Computed values

cubic HfO₂ [Fm-3m] by r²SCAN (remark: doubtful) -> density 10.80 g/cm³, mean distance to the nearest neighbour 2.190 Å, lattice constant a 5.059 Å, mean distance from the Hf site to its 8 nearest neighbours 2.190 Å [expt.: density 10.3 g/cm³ (fluorite, high-temperature phase), a = 5.08 Å (cubic fluorite)]
HfAu₂Mg [P4/mmm] by r²SCAN -> volume 18.4 Å³ per atom